compound  space group  case  method  nearest-neighbour distance dNN of Ar (neighbour: As), charge +2 [Å]
tetragonal ordered AlSb0.5As0.5  P-4m2  argon interstitial, alloy with ordered site occupancies  HSE  2.78